First-principles data

ullmannite-type IrBiSe by DFT (LDA) => photon energy at which the absorption coefficient reaches 10 μm⁻¹ 1.208 eV, optical reflectance for 589 nm light 51.38 %, index of refraction n for 589 nm light 4.484, k (589 nm) 2.611, index of refraction n for 193 nm light 1.462, k (193 nm) 2.296
Ag2 Ge1 S4 Sr1 (I222) by DFT-r2SCAN => photon energy at which the absorption coefficient reaches 10 μm⁻¹ 2.817 eV, optical reflectance for 589 nm light 22.57 %, index of refraction n for 589 nm light 2.810, k (589 nm) 0.028, index of refraction n for 193 nm light 2.311, k (193 nm) 1.780
Bi2 Ge1 O5 (Cmc2₁) by DFT-r2SCAN => photon energy at which the absorption coefficient reaches 10 μm⁻¹ 4.355 eV, optical reflectance for 589 nm light 15.58 %, index of refraction n for 589 nm light 2.304, k (589 nm) 0.000, index of refraction n for 193 nm light 2.177, k (193 nm) 1.151
ZrMo2O8 (C2/m) by evGW0@r2SCAN => photon energy at which the absorption coefficient reaches 10 μm⁻¹ 5.265 eV, optical reflectance for 589 nm light 11.73 %, index of refraction n for 589 nm light 2.042, k (589 nm) 0.000, index of refraction n for 193 nm light 2.656, k (193 nm) 1.445
O2 Se1 (Pmc2₁) by LAK => photon energy at which the absorption coefficient reaches 10 μm⁻¹ 4.770 eV, optical reflectance for 589 nm light 11.75 %, index of refraction n for 589 nm light 2.043, k (589 nm) 0.000, index of refraction n for 193 nm light 2.127, k (193 nm) 1.153; vs experimental value: O2 Se1 (P42/mbc): refractive index 1.76 (at 589 nm)
wurtzite AlAs (P63mc) by TPSS => photon energy at which the absorption coefficient reaches 10 μm⁻¹ 3.010 eV, optical reflectance for 589 nm light 30.70 %, index of refraction n for 589 nm light 3.485, k (589 nm) 0.014, index of refraction n for 193 nm light 1.111, k (193 nm) 2.624; vs experimental value: AlAs (F-43m): refractive index 2.97 (at 900 nm)